DFT results

crystal; symmetry; case; theory; remark; result
α-aluminum fluoride; -; Mo on the Al site (Mo_Al); r2SCAN meta-GGA; -; "shortest Mo–F separation, defect charge +2 1.86 angstrom; off-center displacement of Mo (charge state +2) 0.01 angstrom; shortest Mo–F separation, defect charge +1 1.94 angstrom; off-center displacement of Mo (charge state +1) 0.00 angstrom; shortest Mo–F separation, defect charge 0 2.02 angstrom; off-center displacement of Mo (charge state 0) 0.00 angstrom"
CaF2 (calcium fluoride); Fm-3m; interstitial Mo atom (Mo_i); DD-RSH-CAM; this charge state isn't settled; "shortest Mo–F separation, defect charge +6 1.88 angstrom; shortest Mo–F separation, defect charge +5 1.93 angstrom; shortest Mo–F separation, defect charge +4 2.02 angstrom; shortest Mo–F separation, defect charge +3 2.09 angstrom; shortest Mo–F separation, defect charge +2 2.18 angstrom; shortest Mo–F separation, defect charge +1 2.24 angstrom"